- SrBr3 in P-1, No. 2: DFT-r2SCAN (remark: without LO-TO splitting) maximum zone-center phonon frequency (no LO-TO splitting) 206 cm-1
- Ga4PAsSb2 in Pmm2, No. 25, uniaxially strained by -0.75% along [010]: B3PW91 computed electronic band gap 1.0 eV
- trigonal silver dicyanamide (AgC2N3), +6.75% shear deformation between [0001] and [11-20]: TM E_strained − E_unstrained 0.703 meV per atom, shear component of the stress tensor 0.235 GPa
- NaAlO2 in I-42d, No. 122, cell parameters taken from NaGaO2: DFT-PBEsol softest optical mode frequency at q = 0 (negative if unstable) 106.2 cm-1, ⟨ε∞⟩ 2.698, long-wavelength refractive index n∞ averaged over polarisation directions 1.643, signed birefringence (nε − nω) 0.022 [experiment: unstrained NaAlO2 (Pna21): refractive index 1.566 (at 589 nm)]
- RuRhCdSn in F-43m, No. 216: rev-vdW-DF2 ΔEf -0.1 eV per atom
- monoclinic Ba2BiTaO6: DFT-HSE06 cell volume per atom 16 Å³/atom
- CuF3 in P6_322, No. 182, (10-10)-plane biaxial strain: -1%: DFT-HSE06 cell volume per atom 11 Å³/atom
- ordered Mg0.75Zn0.25O in Pmmm, No. 47, under an applied pressure of 8 GPa: DD-r2SCANH computed minimum direct energy gap 7.395 eV
- In6P4AsSb in P3m1, No. 156: DFT-PBEsol c44 22.52 GPa, ν_VRH 0.297, HV (empirical estimate) 4.175 GPa, longitudinal sound velocity vl (polycrystalline) 4.325 km/s, polycrystalline transverse sound velocity 2.323 km/s, θD from the mean sound velocity 256.6 K
- Ga2InAsSb2 in Imm2, No. 44, uniaxially strained by +3% along [001]: PET-MAD-S 1.6 (machine-learned potential) softest optical mode frequency at q = 0 (negative if unstable) 50.78 cm-1
- TiNbCu3Al in Amm2, No. 38: DFT-PBEsol (remark: without LO-TO splitting) maximum zone-center phonon frequency (no LO-TO splitting) 321 cm-1
- GaAl3SbAs3 in P3m1, No. 156: DFT-PBEsol (remark: without LO-TO splitting) maximum zone-center phonon frequency (no LO-TO splitting) 368 cm-1